| Compound | Symmetry | Case | Method | Energy of substitution [eV] |
|---|---|---|---|---|
| Na2Ga2GeS6 | Fdd2 | Pb substituting for Ge, 1 in 4 | hybrid DFT (HSE06) | 1.4 |